Crystal & Space group & System & Functional & Result \\
\hline
Fe5Sn & Cmmm & on the lattice of Fe5Ge & TM & mean density of states in a window of roughly ±0.2 eV centred on E$_{F}$ 0.823 states/eV per atom; spin polarisation of the electronic states near the Fermi level -26.63 %; largest atomic spin magnetic moment 2.453 Bohr magnetons \\
Zr$_{5}$V & C2/m & - & DFT (r2SCAN) & mean density of states in a window of roughly ±0.2 eV centred on E$_{F}$ 1.484 states/eV per atom \\
Nb2Pd & Fmmm & -0.5% biaxial strain in the (100) plane & r²SCAN+rVV10 & mean density of states in a window of roughly ±0.2 eV centred on E$_{F}$ 0.664 states/eV per atom; average electron speed at the Fermi level 5.317 10⁵ m/s; strain-induced change in total energy 0.435 meV per atom; mean in-plane stress σ$_{∥}$ (positive = tensile) -0.834 GPa \\
Lu2AgC & R-3m & - & HISS & mean density of states in a window of roughly ±0.2 eV centred on E$_{F}$ 0.747 states/eV per atom; average electron speed at the Fermi level 3.817 10⁵ m/s \\
TiWRu$_{2}$ & Cmcm & - & OFR2 & mean density of states in a window of roughly ±0.2 eV centred on E$_{F}$ 0.944 states/eV per atom \\
IrPtGe & F$\bar{4}$3m & - & MS1 & mean density of states in a window of roughly ±0.2 eV centred on E$_{F}$ 0.290 states/eV per atom; average electron speed at the Fermi level 10.65 10⁵ m/s \\
LaPdGaN & P4/nmm & - & HSE03 & mean density of states in a window of roughly ±0.2 eV centred on E$_{F}$ 0.325 states/eV per atom \\
HfTi3C2 & Pm & - & N12 & mean density of states in a window of roughly ±0.2 eV centred on E$_{F}$ 0.595 states/eV per atom \\
SrCaAg$_{2}$Au$_{2}$Si$_{4}$ & C222 & - & mBEEF & mean density of states in a window of roughly ±0.2 eV centred on E$_{F}$ 0.263 states/eV per atom \\
Ca$_{4}$PdZn & P4/mmm & - & optB88-vdW & mean density of states in a window of roughly ±0.2 eV centred on E$_{F}$ 0.699 states/eV per atom \\
RuCu$_{2}$ & I4/mmm & - & DFT (LDA) & mean density of states in a window of roughly ±0.2 eV centred on E$_{F}$ 0.808 states/eV per atom; average electron speed at the Fermi level 4.221 10⁵ m/s \\
CaLa$_{2}$Zn & P4/mmm & (100) in-plane biaxial strain of +1.6%, no out-of-plane cell relaxation & PBEsol+D3(BJ) & mean density of states in a window of roughly ±0.2 eV centred on E$_{F}$ 0.961 states/eV per atom; average electron speed at the Fermi level 2.491 10⁵ m/s; strain-induced change in total energy 2.893 meV per atom; mean in-plane stress σ$_{∥}$ (positive = tensile) 1.070 GPa \\